compound	space group	theory	calculated widest gap in the density of states around EF [eV]	calculated energy of the lowest unoccupied state relative to the highest occupied state [eV]
In4Se3S	P3m1, trigonal	PBEsol0	1.708	1.708